{"compound": "gaseous SnEt2Cl", "system": "name: chlorodiethyltin", "method": "G0W0@ωB97X-D3(BJ)//ωB97X-D3(BJ)", "remark": "not checked against measurements", "binding energy of occupied level 1 counted down from the HOMO, degenerate levels counted once [eV]": 8.0, "binding energy of occupied level 2 counted down from the HOMO, degenerate levels counted once [eV]": 9.5, "binding energy of occupied level 3 counted down from the HOMO, degenerate levels counted once [eV]": 9.9, "binding energy of occupied level 4 counted down from the HOMO, degenerate levels counted once [eV]": 11.2, "binding energy of occupied level 5 counted down from the HOMO, degenerate levels counted once [eV]": 11.4, "binding energy of occupied level 6 counted down from the HOMO, degenerate levels counted once [eV]": 12.9}
{"compound": "gaseous IrMe(CO)4", "system": "name: tetracarbonyl(methyl)iridium", "method": "G0W0@ωB97X-D3(BJ)//ωB97X-D3(BJ)", "remark": "not checked against measurements", "binding energy of occupied level 1 counted down from the HOMO, degenerate levels counted once [eV]": 8.9, "binding energy of occupied level 2 counted down from the HOMO, degenerate levels counted once [eV]": 10.6, "binding energy of occupied level 3 counted down from the HOMO, degenerate levels counted once [eV]": 10.6, "binding energy of occupied level 4 counted down from the HOMO, degenerate levels counted once [eV]": 13.9, "binding energy of occupied level 5 counted down from the HOMO, degenerate levels counted once [eV]": 15.9, "binding energy of occupied level 6 counted down from the HOMO, degenerate levels counted once [eV]": 16.2}
{"compound": "gaseous C6H5Br", "system": "name: bromobenzene", "method": "G0W0@ωB97X-D3(BJ)//ωB97X-D3(BJ)", "binding energy of occupied level 1 counted down from the HOMO, degenerate levels counted once [eV]": 9.1, "binding energy of occupied level 2 counted down from the HOMO, degenerate levels counted once [eV]": 9.6, "binding energy of occupied level 3 counted down from the HOMO, degenerate levels counted once [eV]": 10.7, "binding energy of occupied level 4 counted down from the HOMO, degenerate levels counted once [eV]": 11.3, "binding energy of occupied level 5 counted down from the HOMO, degenerate levels counted once [eV]": 12.4, "binding energy of occupied level 6 counted down from the HOMO, degenerate levels counted once [eV]": 12.8}
{"compound": "gaseous Y(iPr-fmd)2", "system": "name: bis(N,N'-diisopropylformamidinato)yttrium", "method": "G0W0@ωB97X-D3(BJ)//ωB97X-D3(BJ)", "remark": "not checked against measurements", "binding energy of occupied level 1 counted down from the HOMO, degenerate levels counted once [eV]": 4.4, "binding energy of occupied level 2 counted down from the HOMO, degenerate levels counted once [eV]": 7.8, "binding energy of occupied level 3 counted down from the HOMO, degenerate levels counted once [eV]": 8.0, "binding energy of occupied level 4 counted down from the HOMO, degenerate levels counted once [eV]": 9.6, "binding energy of occupied level 5 counted down from the HOMO, degenerate levels counted once [eV]": 10.5, "binding energy of occupied level 6 counted down from the HOMO, degenerate levels counted once [eV]": 11.0}
{"compound": "gaseous Zr(OMe)", "system": "name: methoxozirconium", "method": "G0W0@ωB97X-D3(BJ)//ωB97X-D3(BJ)", "remark": "not checked against measurements", "binding energy of occupied level 1 counted down from the HOMO, degenerate levels counted once [eV]": 5.9, "binding energy of occupied level 2 counted down from the HOMO, degenerate levels counted once [eV]": 6.4, "binding energy of occupied level 3 counted down from the HOMO, degenerate levels counted once [eV]": 6.8, "binding energy of occupied level 4 counted down from the HOMO, degenerate levels counted once [eV]": 11.6, "binding energy of occupied level 5 counted down from the HOMO, degenerate levels counted once [eV]": 15.8, "binding energy of occupied level 6 counted down from the HOMO, degenerate levels counted once [eV]": 15.9}
{"compound": "gaseous SbOF3", "system": "name: trifluorooxoantimony", "method": "G0W0@ωB97X-D3(BJ)//ωB97X-D3(BJ)", "binding energy of occupied level 1 counted down from the HOMO, degenerate levels counted once [eV]": 12.5}
{"compound": "gaseous SiF2(NHMe)", "system": "name: difluoro(methylamido)silicon", "method": "G0W0@ωB97X-D3(BJ)//ωB97X-D3(BJ)", "remark": "not checked against measurements", "binding energy of occupied level 1 counted down from the HOMO, degenerate levels counted once [eV]": 8.8, "binding energy of occupied level 2 counted down from the HOMO, degenerate levels counted once [eV]": 10.3, "binding energy of occupied level 3 counted down from the HOMO, degenerate levels counted once [eV]": 11.0, "binding energy of occupied level 4 counted down from the HOMO, degenerate levels counted once [eV]": 13.9, "binding energy of occupied level 5 counted down from the HOMO, degenerate levels counted once [eV]": 15.2, "binding energy of occupied level 6 counted down from the HOMO, degenerate levels counted once [eV]": 15.3}
{"compound": "gaseous CrI", "system": "name: chromium monoiodide", "method": "G0W0@ωB97X-D3(BJ)//ωB97X-D3(BJ)", "remark": "not checked against measurements", "binding energy of occupied level 1 counted down from the HOMO, degenerate levels counted once [eV]": 8.2, "binding energy of occupied level 2 counted down from the HOMO, degenerate levels counted once [eV]": 8.2, "binding energy of occupied level 3 counted down from the HOMO, degenerate levels counted once [eV]": 8.9, "binding energy of occupied level 4 counted down from the HOMO, degenerate levels counted once [eV]": 9.0, "binding energy of occupied level 5 counted down from the HOMO, degenerate levels counted once [eV]": 9.7, "binding energy of occupied level 6 counted down from the HOMO, degenerate levels counted once [eV]": 9.7}
{"compound": "gaseous MnCp(CO)2(PH3)", "system": "name: dicarbonyl(cyclopentadienyl)(phosphine)manganese", "method": "G0W0@ωB97X-D3(BJ)//ωB97X-D3(BJ)", "remark": "not checked against measurements", "binding energy of occupied level 1 counted down from the HOMO, degenerate levels counted once [eV]": 7.2, "binding energy of occupied level 2 counted down from the HOMO, degenerate levels counted once [eV]": 7.4, "binding energy of occupied level 3 counted down from the HOMO, degenerate levels counted once [eV]": 7.7, "binding energy of occupied level 4 counted down from the HOMO, degenerate levels counted once [eV]": 9.5, "binding energy of occupied level 5 counted down from the HOMO, degenerate levels counted once [eV]": 11.2, "binding energy of occupied level 6 counted down from the HOMO, degenerate levels counted once [eV]": 12.8}
{"compound": "gaseous SiH(SiH3)2", "system": "name: hydridobis(silyl)silicon", "method": "G0W0@ωB97X-D3(BJ)//ωB97X-D3(BJ)", "remark": "not checked against measurements", "binding energy of occupied level 1 counted down from the HOMO, degenerate levels counted once [eV]": 8.2, "binding energy of occupied level 2 counted down from the HOMO, degenerate levels counted once [eV]": 10.2, "binding energy of occupied level 3 counted down from the HOMO, degenerate levels counted once [eV]": 10.5, "binding energy of occupied level 4 counted down from the HOMO, degenerate levels counted once [eV]": 11.6, "binding energy of occupied level 5 counted down from the HOMO, degenerate levels counted once [eV]": 12.7, "binding energy of occupied level 6 counted down from the HOMO, degenerate levels counted once [eV]": 13.0}
{"compound": "gaseous RuF3Cl", "system": "name: chlorotrifluororuthenium", "method": "G0W0@ωB97X-D3(BJ)//ωB97X-D3(BJ)", "remark": "not checked against measurements; a ground state's spin is unsure", "binding energy of occupied level 1 counted down from the HOMO, degenerate levels counted once [eV]": 12.1, "binding energy of occupied level 2 counted down from the HOMO, degenerate levels counted once [eV]": 12.5, "binding energy of occupied level 3 counted down from the HOMO, degenerate levels counted once [eV]": 12.8, "binding energy of occupied level 4 counted down from the HOMO, degenerate levels counted once [eV]": 12.8, "binding energy of occupied level 5 counted down from the HOMO, degenerate levels counted once [eV]": 13.0, "binding energy of occupied level 6 counted down from the HOMO, degenerate levels counted once [eV]": 13.5}
{"compound": "gaseous SiF(NMe2)3", "system": "name: tris(dimethylamino)fluorosilane", "method": "G0W0@ωB97X-D3(BJ)//ωB97X-D3(BJ)", "binding energy of occupied level 1 counted down from the HOMO, degenerate levels counted once [eV]": 8.7, "binding energy of occupied level 2 counted down from the HOMO, degenerate levels counted once [eV]": 12.3, "binding energy of occupied level 3 counted down from the HOMO, degenerate levels counted once [eV]": 13.1, "binding energy of occupied level 4 counted down from the HOMO, degenerate levels counted once [eV]": 13.4, "binding energy of occupied level 5 counted down from the HOMO, degenerate levels counted once [eV]": 13.9, "binding energy of occupied level 6 counted down from the HOMO, degenerate levels counted once [eV]": 14.5}
{"compound": "gaseous NbCl4(OtBu)", "system": "name: (tert-butoxo)tetrachloroniobium", "method": "G0W0@ωB97X-D3(BJ)//ωB97X-D3(BJ)", "remark": "not checked against measurements", "binding energy of occupied level 1 counted down from the HOMO, degenerate levels counted once [eV]": 10.5, "binding energy of occupied level 2 counted down from the HOMO, degenerate levels counted once [eV]": 11.0, "binding energy of occupied level 3 counted down from the HOMO, degenerate levels counted once [eV]": 11.2, "binding energy of occupied level 4 counted down from the HOMO, degenerate levels counted once [eV]": 11.3, "binding energy of occupied level 5 counted down from the HOMO, degenerate levels counted once [eV]": 11.6, "binding energy of occupied level 6 counted down from the HOMO, degenerate levels counted once [eV]": 12.3}
{"compound": "gaseous As(CF3)2", "system": "name: bis(trifluoromethyl)arsenic", "method": "G0W0@ωB97X-D3(BJ)//ωB97X-D3(BJ)", "remark": "not checked against measurements", "binding energy of occupied level 1 counted down from the HOMO, degenerate levels counted once [eV]": 10.3, "binding energy of occupied level 2 counted down from the HOMO, degenerate levels counted once [eV]": 11.6, "binding energy of occupied level 3 counted down from the HOMO, degenerate levels counted once [eV]": 11.9, "binding energy of occupied level 4 counted down from the HOMO, degenerate levels counted once [eV]": 12.7, "binding energy of occupied level 5 counted down from the HOMO, degenerate levels counted once [eV]": 15.5, "binding energy of occupied level 6 counted down from the HOMO, degenerate levels counted once [eV]": 16.0}
{"compound": "gaseous Si(NH3)", "system": "name: amminesilicon", "method": "G0W0@ωB97X-D3(BJ)//ωB97X-D3(BJ)", "remark": "not checked against measurements", "binding energy of occupied level 1 counted down from the HOMO, degenerate levels counted once [eV]": 6.6, "binding energy of occupied level 2 counted down from the HOMO, degenerate levels counted once [eV]": 9.8, "binding energy of occupied level 3 counted down from the HOMO, degenerate levels counted once [eV]": 11.4, "binding energy of occupied level 4 counted down from the HOMO, degenerate levels counted once [eV]": 15.3, "binding energy of occupied level 5 counted down from the HOMO, degenerate levels counted once [eV]": 15.9, "binding energy of occupied level 6 counted down from the HOMO, degenerate levels counted once [eV]": 18.7}
{"compound": "gaseous Y(NH2)", "system": "name: amidoyttrium", "method": "G0W0@ωB97X-D3(BJ)//ωB97X-D3(BJ)", "remark": "not checked against measurements", "binding energy of occupied level 1 counted down from the HOMO, degenerate levels counted once [eV]": 6.0, "binding energy of occupied level 2 counted down from the HOMO, degenerate levels counted once [eV]": 9.6, "binding energy of occupied level 3 counted down from the HOMO, degenerate levels counted once [eV]": 12.5, "binding energy of occupied level 4 counted down from the HOMO, degenerate levels counted once [eV]": 15.9, "binding energy of occupied level 5 counted down from the HOMO, degenerate levels counted once [eV]": 25.3, "binding energy of occupied level 6 counted down from the HOMO, degenerate levels counted once [eV]": 33.3}